Q: What does AM05 give for the point defect V_In (q = 0) (site 3 of 4) in In4Ga2AlAs7 in R3m, #160 (56-atom cell)?
A: The calculated E_gap (HOMO-LUMO) is 0.000 eV.

Task: estimate the r2SCAN+D3(BJ) result for Tl3Ga3Se4Te2 in Cm, #8.
Answer: unit-cell parameter a 16.94 Å, unit-cell parameter b 4.042 Å, lattice parameter c 12.53 Å, mass density 6.478 g/cm^3, average distance from each atom to its closest neighbor 2.555 Å and cell angle beta (conventional cell) 123.6 deg

Task: estimate the r2SCAN+SOC result for the point defect V_Al (q = 0) in Hf2Ti3Al2C3 in R-3m, #166 (40-atom cell, from the pure elements) (remark: doubtful: it includes the strain energy of another functional's geometry).
Answer: E_f 2.96 eV

Task: estimate the PBEsol+SOC result for U3Ru2RhSn3 in P-6.
Answer: near-Fermi-level density of states (DOS, window half-width ≈ 0.4 eV) 1.727 states/eV per atom, maximum atom-resolved spin moment 1.378 μ_B, largest orbital moment magnitude on any atom 1.896 μ_B and ΔH_mix relative to URuSn (P31m) and URhSn (P31m) 2.692 meV per atom

Task: estimate the DFT-HSE06 result for a (010)-oriented surface of MgY3Ir2RhZn2 in Amm2, #38 (6.2 Å film) (remark: doubtful: it includes the strain energy of another functional's geometry).
Answer: surface energy per unit area 1.50 J m⁻²

Task: estimate the DFT-PBEsol result for SrTeF6 in C2/m, #12.
Answer: cell volume per atom 22.1 A^3/atom

Task: estimate the DFT-r2SCAN result for the point defect S_i (q = 0) in La6As2SeS3 in C2/m, #12 (36-atom cell).
Answer: near-Fermi-level density of states (DOS, window half-width ≈ 0.4 eV) 0.392 states/eV per atom

Q: What does DFT-PBEsol give for the point defect Zn_Cu in Pd7Cu2 in P-31m, #162 (25% Zn)?
A: The near-Fermi-level density of states (DOS, window half-width ≈ 0.4 eV) is 1.177 states/eV per atom.

Task: estimate the DFT-PBEsol result for a sheet of Ti2CF2.
Answer: near-Fermi-level density of states (DOS, window half-width ≈ 0.4 eV) 0.329 states/eV per atom

Q: What does DFT-PBEsol give for CaLaS2 in P4/mmm, #123?
A: The Θ_D (elastic) is 370.6 K.

Q: What does r2SCAN+D3(BJ) give for a sheet of MgMoF6 in C2/m, #12 (1 layer)?
A: The heat of formation is -3.01 eV per atom.

Q: What does DFT-HSE06 give for a (110) film of Ta4Rh (about 10 Å thick ({310} on the underlying cubic axes), with V for the outermost Ta)?
A: The calculated E_g is 0.00 eV.